Task: estimate the GGA-PBEsol result for hexagonal CaAlPO (P6<sub>3</sub>mc).
Answer: cell volume per atom 17 A^3/atom

Task: estimate the TM result for Cd5ZnSTe5 (P3m1) (remark: doubtful: it includes the strain energy of another functional's geometry).
Answer: enthalpy of formation -0.3 eV/atom

Q: What does HISS give for tetragonal VAu (P4/nmm) (on the lattice of TiAu)?
A: The computed band gap E<sub>g</sub> is 0.0 eV.

Task: estimate the BEEF-vdW result for orthorhombic Ca<sub>3</sub>MgO<sub>4</sub> (Cmmm) (-0.8% uniaxial strain along [001]).
Answer: cell volume per atom 13 A^3/atom

Task: estimate the GGA-PBEsol result for GeO2 (Pa-3).
Answer: Poisson's ratio (Voigt–Reuss–Hill average) 0.251, longitudinal wave velocity of the polycrystalline aggregate 8.338 km/s, polycrystalline transverse sound velocity 4.809 km/s and θ<sub>D</sub> from the mean sound velocity 772.3 K
Experiment gives GeO2 (amorphous) a Poisson's ratio of 0.21 and a longitudinal speed of sound of 3.61 km/s (290 K). Experiment gives GeO2 (rutile, P42/mnm) a transverse speed of sound of 4.9 km/s (298 K). Experiment gives GeO2 (tetragonal, P42/mnm) a Debye temperature of 870 K.

Q: What does SevenNet-l3i5 (machine-learned potential) give for tetragonal SrAg<sub>2</sub>Zn<sub>2</sub> (I4/mmm) (remark: doubtful: it relaxed to a cell whose proportions differ from the given one's by over 8%)?
A: The cell volume per atom is 22 A^3/atom.

Task: estimate the HISS result for cubic Pt<sub>6</sub>AuBi (Fm-3m).
Answer: cell volume per atom 16 A^3/atom

Q: What does SG4 give for tetragonal Nb<sub>2</sub>Ni<sub>3</sub>RhAl<sub>6</sub> (I4mm) (at 10 GPa)?
A: The cell volume per atom is 13 A^3/atom.